First-principles data

monoclinic Ca7Ag24BeF48 (#8) | DFT (r2SCAN) (remark: the magnetic order is undecided) | net spin moment 0.05 Bohr magnetons per atom
monoclinic La2ScAlO6 (#14) | DFT (r2SCAN) | net spin moment 0.00 Bohr magnetons per atom
trigonal Ca3Al3TaSi2O14 (#150) | hybrid DFT (HSE06) | net spin moment 0.00 Bohr magnetons per atom
triclinic V3S4 (#1) | DFT (r2SCAN) | net spin moment 0.05 Bohr magnetons per atom
monoclinic Ni6Pt (#12) | DFT (r2SCAN) | net spin moment 0.70 Bohr magnetons per atom
rhombohedral ZnBe2N2 (#166) | r²SCANh | net spin moment 0.00 Bohr magnetons per atom
monoclinic RbTi6N8 (#11) | DFT (r2SCAN) | net spin moment 0.00 Bohr magnetons per atom
Mn6Sn2B (P-62m) | DFT (r2SCAN) | net spin moment 2.19 Bohr magnetons per atom
rhombohedral Li9Ta11N16 (#166) | DFT (r2SCAN) | net spin moment 0.00 Bohr magnetons per atom
SrUPt2 (Pmmn) | DFT (r2SCAN) | net spin moment 0.00 Bohr magnetons per atom
monoclinic Ba7SrMn4O12 (#6) | r²SCAN+U | net spin moment 0.00 Bohr magnetons per atom
orthorhombic Y2SeS2 (#62) | HSE06+D3 | net spin moment 0.00 Bohr magnetons per atom
monoclinic PbCu16Cd8Si8Te7S24 (#8) | r²SCANh | net spin moment 0.00 Bohr magnetons per atom
rhombohedral MgAl2MoTe2S4 (#160) | r²SCAN+rVV10 | net spin moment 0.00 Bohr magnetons per atom
cubic MgInF3 (#221) | r²SCAN+rVV10 | net spin moment 0.00 Bohr magnetons per atom
monoclinic AlTaCl8 (#12) | r²SCAN+rVV10 | net spin moment 0.00 Bohr magnetons per atom
tetragonal MgZr3Bi2 (#129) | r²SCAN+rVV10 | net spin moment 0.00 Bohr magnetons per atom
rhombohedral CeTh6ZrO16 (#166) | DFT (r2SCAN) | net spin moment 0.00 Bohr magnetons per atom
tetragonal Mg3Al2As4 (#111) | DFT (r2SCAN) | net spin moment 0.00 Bohr magnetons per atom
orthorhombic LiTlBa2Te3 (#64) | r²SCAN+rVV10 | net spin moment 0.00 Bohr magnetons per atom
trigonal CsPaSb2 (#164) | r²SCAN+rVV10 | net spin moment 0.00 Bohr magnetons per atom
orthorhombic BiO(NO3) (#39) | r²SCAN+rVV10 | net spin moment 0.00 Bohr magnetons per atom
trigonal Nd2HfN3 (#164) | DFT (r2SCAN) (remark: 4f moments left out) | net spin moment 0.00 Bohr magnetons per atom
ScSbSi2Se6 (R3) | r²SCAN+rVV10 | net spin moment 0.00 Bohr magnetons per atom